Sr-deficient perovskite SrTiO3 with 1 Sr-site vacancy and 1 Sr-site Ti per 4 f.u., lowest-energy configuration found, zero stress, space group P1, pseudocubic axes a ≤ b ≤ c, single-domain response at 0 K and constant strain
functional: DFT (PBEsol)
remark: the same calculation in r2SCAN+rVV10 missed its lab check; omits the quantum motion that keeps real SrTiO3 non-polar
static relative permittivity ε_r (lowest principal value): 15.1
intermediate principal static relative permittivity: 27.7
static dielectric constant ε_s (largest principal component): 32.8

Ti(NH2)(HI)(a) → Ti(NH2)(a) + HI(a), TiN(100), N/Ti termination
functional: optB88-vdW//rev-vdW-DF2
remark: the same calculation in rev-vdW-DF2 missed its lab check; the top lies below the separated reactants or products
reaction barrier measured from the adsorbed reactant: 0.55 eV

hydroxylated α-Al2O3(0001) termination with 15.3 μ-OH/nm², O atom (in CH3O3S, which has no bond to the surface; bonded to S; accepting an H bond from O; one of 2 alike) of reacted MeSO3H (split into CH3O3S (with no bond to the surface) and H (on O)), 0.73 nm⁻² coverage
functional: PBEsol ΔSCF on r²SCAN+rVV10 geometries
remark: not checked against measurements; other products may be lower
O 1s CLS w.r.t. the S-bound O site of gas-phase MsOH: -2.60 eV

a-SiO2 (4.1 OH/nm²), reaction BuSH → SBu* + H* (by S-H scission, opening one of the surface's Si-O bonds; BuSH = butanethiol), 1.45 nm² supercell, gas pressure 10 Pa
functional: transition-state theory on rev-vdW-DF2//r²SCAN+rVV10
remark: this method missed its lab check on sticking probabilities; a lower path may exist; one patch of a glass that a learned potential made; the slab has a lower form; with estimated vibrations
log10 k_fwd (k_fwd in s⁻¹, adsorbed reactant) at 250 °C: -1.7

Si(111), with one H on each top Si atom, then modified (H replaced by F: 5.2 per nm²), recoil ejection of F from the surface, kick along the outward normal to the F atom, which has 1 F-Si bond to the surface and is outermost, 1.15 nm² cell at 0 K
functional: RPBE on r²SCAN geometries
remark: the same calculation in r2SCAN missed its lab check on differences between elements' cohesive energies
neutral F removal energy at frozen geometry: 5.54 eV

gaseous OCH3, name: methoxy radical
functional: CCSD(T)//ωB97X-D3(BJ)
adiabatic electron affinity EA_ad: 1.54 eV

gas-phase dissociative ionization e⁻ + 4-NCC6H4NH2 → C7H5N2⁺ (SMILES N#Cc1ccc([NH])cc1) + H + 2 e⁻, parent molecule: 4-aminobenzonitrile
functional: PBE0-D3(BJ)//ωB97X-D3(BJ)
thermodynamic threshold (T = 0 K): 12.51 eV

the reaction MoCp(CO)2(NO)* → MoCp(CO)2* + NO* on Mo(110) precovered with 1.1 (Cp) per nm², 1.75 nm² cell
functional: r²SCAN+rVV10//rev-vdW-DF2
remark: the same calculation in rev-vdW-DF2 missed its lab check on clean surfaces' barriers; only an estimate, as no saddle converged
transition-state energy relative to the gas-phase reactant: -6.30 eV

InGaZnO4 in P2/m, pair made of the Ga vacancy and H at an interstitial site (V_Ga–H_i), ordered cation arrangement, net magnetization 1 μB (q = -1), 0 μB (q = -2)
functional: DD-r²SCAN
remark: one charge is never the lowest (negative U)
generalized coordinate change ΔQ, charge states -1/-2: 3.81 amu^½ Å
maximum atomic displacement between charge states -1 and -2: 0.22 Å

bare W(110) surface, Cl atom (in Cl4Mo; bonded to Mo, and to 3 W of the surface; one of 2 alike) of the adsorbed product of the step MoCl5 → MoCl4* + Cl*, 0.88 nm⁻² coverage
functional: RPBE ΔSCF on r²SCAN+rVV10 geometries
remark: its lab check passed, but had no case like this; the product may have lower forms
Cl 2p3/2 core-level binding energy relative to E_F (calibrated against one experimental peak): 199.64 eV

P on Si sites at the (211) twin boundary in C11b WSi2, 1 solute atom per 0.85 nm²
functional: r2SCAN meta-GGA
remark: not checked against measurements
Rice-Wang change in work of separation per solute atom, solute at its most stable site on either fracture surface (negative if embrittling): -0.82 eV
change in ideal work of separation per area, solute in its most stable free-surface site on either side: -0.15 J m-2
ΔE_seg,surf vs substitutional site in bulk WSi2, most stable site on either fracture surface, negative if bound: -1.38 eV

the aqueous cleavage of the Al-N bond of [Al(OH)3-NH2]⁻ (a cluster model of AlN in an alkali) by HF2⁻, 3 further explicit waters, etchant at 1 mol/L, a path on which the metal first binds the new group
functional: LC-ωPBE-D3(BJ)/SMD//B3LYP-D4
remark: this method missed its lab check; continuum solvation is poor at so high a charge; includes the metal's uptake of water; the metal may hold too few waters
Gibbs free energy of the reactant complex relative to the separated reactants at 25 °C: -34.3 kJ mol⁻¹
Gibbs energy of activation Δ‡G for TS1 measured from the isolated reactants (formation of the Al-F bond, 25 °C): -19.0 kJ mol⁻¹
G(intermediate) − G(separated reactants) at 25 °C (bond intact, new non-aqua ligand on the metal): -71.7 kJ mol⁻¹
Gibbs free energy change ΔG on going from the separated reactants to the second TS (Al–N scission) at 25 °C: -59.5 kJ mol⁻¹
relative free energy of the product complex (PC) at 25 °C, with the sum of the isolated reactants set to zero: -73.4 kJ mol⁻¹

restructured clean m-HfO2(001) after substituting 2 Br for each of 0.9 O atoms per nm², reaction O(surface) + Br2(g) → 2 Br(surface) + 1/2 O2(g), 1.05 nm² surface cell
functional: HSE06//r²SCAN+rVV10
remark: not checked against measurements
avg. reaction energy, zero to current coverage: -1.10 eV

VN in P-6m2, H diffusing interstitially
functional: PBEsol on rescaled r²SCAN geometries
remark: not checked against measurements
E_m along [001] (no ZPE): 0.78 eV
diffusion barrier along [001] with r2SCAN zero-point correction: 0.68 eV

gaseous BH(OH2), name: aquahydridoboron
functional: r²SCAN-D4//ωB97X-D3(BJ)
remark: not checked against measurements; a structure keeps a stray imaginary mode; the neutral has a lower form
IP_vert: 6.85 eV
adiabatic ionization potential: 6.34 eV

Cu (fcc) sigma-9 (221)[1-10] symmetric tilt boundary containing B, 1 solute atom per 0.77 nm²
functional: RPBE
remark: the same calculation in r2SCAN missed its lab check
lowest segregation energy, referenced to an interstitial site in bulk Cu (negative values favour segregation): -1.06 eV

gas-phase HCl activation by CuI through oxidative addition to yield CuHClI
functional: CCSD(T)//ωB97X-D3(BJ)
remark: the same calculation in ωB97M-V missed its lab check on transition metals' reaction enthalpies; a large T1 diagnostic; a species has a lower, rearranged form; the path may end in a higher isomer of the product; a species is a high-lying triplet, not what would really form
ΔH_rxn at 298 K: 163.7 kJ mol⁻¹

gas-phase dissociation SiMe2(SH)⁺ → SiMe2 + SH⁺
functional: ωB97M-V//ωB97X-D3(BJ)
remark: not checked against measurements
D(0 K): 6.98 eV

(0001) face of 4H-SiC with each surface silicon capped by a single OH group, band of the Si-O stretch of OH bonded to Si (mixed with the motion of the slab's own bonds; the higher in wavenumber of 2 such; one mode per cell), cell area 1.0 nm²
functional: r²SCAN+rVV10
remark: not checked against measurements; an idealized termination
infrared intensity per cell for polarization perpendicular to the surface: 400 km/mol

Co in P63/mmc, (0001) cleavage through a layer of interstitial N, 4.78 N atoms/nm² (1 per 4 primitive surface cells), charge-neutral supercell, cleaved between atomic layers 1.98 Å apart
functional: r²SCAN on rescaled PBEsol geometries
remark: not checked against measurements
change in rigid work of separation per N atom relative to the pure crystal: -0.58 eV
critical cleavage stress σ_c for rigid separation, estimated at the PBEsol peak-stress opening: 33.0 GPa
estimated change in peak cohesive stress (σ_max − σ_max,pure)/σ_max,pure at the PBEsol peak-traction opening: -5.0 %

missing oxygen atom in amorphous In-Ga-Zn oxide with In, Ga and Zn in the atomic ratio 4:1:1
functional: DD-PBE0
remark: a learned potential made the glass; not checked against measurements; only 8 of 28 sites gave a value; in r2SCAN it would probably ionise first at most sites; a larger cell would probably lower r2SCAN's barrier at most sites
σ_sites of the minimum single-hop vacancy hopping barrier, q = 0: 0.77 eV

SiH3Cl* dissociation to SiH2Cl* + H* over Si-precovered, Si-terminated tetragonal MoSi2(112) (16.9 adatoms/nm²), surface cell area 1.24 nm²
functional: harmonic transition-state theory on optB88-vdW//rev-vdW-DF2
remark: the same calculation in rev-vdW-DF2 missed its lab check on clean surfaces' barriers; the surface itself rearranges; the layer rearranges into a lower form than its reference; the layer has a lower arrangement that the search missed; counts from the reactant's rearranged layer
base-10 logarithm of the forward reaction rate constant in s⁻¹ at 200 °C: 8.7
base-10 logarithm of the forward reaction rate constant in s⁻¹ at 300 °C: 9.3
base-10 logarithm of the forward reaction rate constant in s⁻¹ at 400 °C: 9.6
log10 of the reverse rate constant in s⁻¹ at 300 °C, per site at unit coverages: -1.2

the third intermediate in the aqueous cleavage of the Si-N bond of Si(NH2)3-N(SiH3)2 (a cluster model of silicon nitride) by HF with H3PO4, 3 further explicit waters, etchant at 1 mol/L, its parts already together, associative path; at this point: adduct
functional: ωB97M-V/SMD//B3LYP-D4
WBI of the Si–N bond to the leaving group: 0.63
IAO charge on the central Si atom: 1.76 e
q_IAO(leaving N): -1.32 e

TiAl3 in I4/mmm, boron trapped by the titanium vacancy, B next to 5 Al and 3 Ti, host Al displaced off the lattice sites, including the vacancy's formation, B taken from B2H6 with release of H2, removed Ti referred to the pure element
functional: r²SCAN+rVV10 on rescaled r²SCAN geometries
remark: not checked against measurements; a site further from the vacancy may bind it more
dissolution energy neglecting zero-point vibrations: 3.61 eV
solution energy including r2SCAN zero-point energy: 3.23 eV